Simulation summary

Within HSE, V(Pd)^{×} (site 4 of 5) in tetragonal MnPd14Ga [#123] (supercell of 32 atoms) is found to have a density of electronic states g(E) within roughly 0.4 eV on either side of the Fermi level of 0.515 states/eV per atom, a spin polarization around the Fermi energy of -43.62 % and a largest atomic spin magnetic moment of 4.449 μB. rhombohedral Sc3C [#166] was studied in r²SCAN, where its density of electronic states g(E) within roughly 0.4 eV on either side of the Fermi level equals 1.078 states/eV per atom. Within r2SCAN+rVV10, MgYNi2Si2 [P-3m1] is found to have a density of electronic states g(E) within roughly 0.2 eV on either side of the Fermi level of 0.476 states/eV per atom. Within HSEsol, Mg substituting for Sn in BaAg2GaSn [P4/nmm] (25% Mg) (remark: doubtful) is found to have a density of electronic states g(E) within roughly 0.4 eV on either side of the Fermi level of 0.395 states/eV per atom. Within MACE-MPA-0 (machine-learned potential), Ru2Pt3 [R-3m] is found to have a compression modulus of 279 GPa. tetragonal FePtNi2 (100) [#139] (d_slab = 7.3 Å) was studied in HSE, where its theoretical bandgap energy equals 0.0 eV. The (100) surface of RhPdAs [P4/nmm] (9.6 Å film) was studied in GGA-PBEsol, where its E_surf equals 1.5 J/m². Within BEEF-vdW, the (010) surface of Ba2ZnNAs [P21/m] (4.1 Å film) is found to have an E_vac − E_VBM of 2.7 eV. monoclinic Cu2CdSiSe3Te (010) [#8] (d_slab = 8.2 Å) was studied in HSEsol, where its theoretical bandgap energy equals 2.2 eV. Within HSE, orthorhombic MgAgO2 [#65] (remark: doubtful: it includes the strain energy of another functional's geometry) is found to have an E_form of -1.3 eV/atom. La2NiCuGe2 [P-6m2] was studied in SOGGA, where its density of electronic states g(E) within roughly 0.4 eV on either side of the Fermi level equals 0.750 states/eV per atom. Cd(In) in tetragonal AuCuIn2Te4 [#121] (1 in every 8 substituted) was studied in HSE, where its theoretical largest spacing between adjacent energy levels near the Fermi level equals 0.470 eV and its theoretical E_LUMO − E_HOMO equals 0.000 eV. A sheet of Zr2Sn3S5Se5 [Cm] (1 layer) was studied in HSE06+D3(BJ), where its electron affinity equals 5.7 eV. Within HSE, trigonal In2GaAl3P6 [#156] is found to have a theoretical largest spacing between adjacent energy levels near the Fermi level of 1.886 eV and a theoretical E_LUMO − E_HOMO of 1.886 eV. rhombohedral TaMo6 [#166] was studied in BEEF-vdW (remark: doubtful: it includes the strain energy of another functional's geometry), where its E_form equals -0.1 eV/atom. A free-standing 2D crystal of rhombohedral HfPt2S6 [#148] (layer count 3) was studied in vdW-DF3-opt1, where its E_vac − E_VBM equals 6.1 eV. Within optPBE-vdW, a (101)-oriented film of Fe8N (thickness of about 8 Å, with substitution of the outermost Fe by Mn) is found to have a WF of 4.8 eV. orthorhombic La3Ni3Ge2 [#63] was studied in HSE, where its density of electronic states g(E) within roughly 0.4 eV on either side of the Fermi level equals 0.526 states/eV per atom. Within r²SCAN, tetragonal RbLiCl2 [#129] is found to have an atomic volume of 26 A^3/atom. Within r2SCAN+D3(BJ), a free-standing 2D crystal of triclinic CuC4NH3I [#2] (1L) is found to have an electron affinity of 3.6 eV. Au(Rh) (14-fold site) in rhombohedral Sc3RhPt3 [#148] (1 in every 4 substituted) was studied in HSE, where its density of electronic states g(E) within roughly 0.4 eV on either side of the Fermi level equals 0.391 states/eV per atom. Within DFT-LDA, the (010) surface of LaO2 [C2/m] (4.1 Å film) is found to have an electron affinity of 1.4 eV. rhombohedral ZrNb3Fe8 [#160] was studied in GGA-PBEsol, where its density of electronic states g(E) within roughly 0.4 eV on either side of the Fermi level equals 1.299 states/eV per atom, its spin polarization around the Fermi energy equals -9.61 % and its largest atomic spin magnetic moment equals 1.257 μB. Within HSE, Au(Pd) (site 5 of 7) in orthorhombic Pd13Ag3 [#38] (1 in every 26 substituted) (remark: doubtful: it includes the strain energy of another functional's geometry) is found to have an energy of substitution of -0.2 eV.